DFT results

r²SCAN+rVV10 predicts that MgHgSeS [R3m] has a shear elastic modulus of 15 GPa and a modulus of elasticity in tension of 42 GPa. r²SCAN predicts that MgCaAsF [P4/nmm, #129] has a shear elastic modulus of 29 GPa and a modulus of elasticity in tension of 75 GPa. r²SCAN predicts that TaW [Pm-3m] has a shear elastic modulus of 71.9 GPa and a modulus of elasticity in tension of 197 GPa. r²SCAN gives Ir5Ba2B4 [Fmmm, #69] a shear elastic modulus of 100 GPa and a modulus of elasticity in tension of 252 GPa. r²SCAN gives Ni3V2O8 [Cmce] a shear elastic modulus of 72 GPa and a modulus of elasticity in tension of 185 GPa. r²SCAN predicts that Au3Pd [I4/mmm, #139] has a shear elastic modulus of 29 GPa and a modulus of elasticity in tension of 81 GPa. r²SCAN+U predicts that Fe4CaSrO7 [Cc, #9] has a shear elastic modulus of 37 GPa and a modulus of elasticity in tension of 99 GPa. r²SCAN gives GaZnDy [P6_3/mmc, #194] a shear elastic modulus of 63 GPa and a modulus of elasticity in tension of 151 GPa.